Formula, Space group, System, Functional, Second-highest elastic dipole eigenvalue [eV], Highest eigenvalue of the force-dipole tensor [eV]
rhodium, Fm-3m, "off-center substitutional F on the Rh site, 108-atom host supercell", DFT-r2SCAN, -1.0, -0.9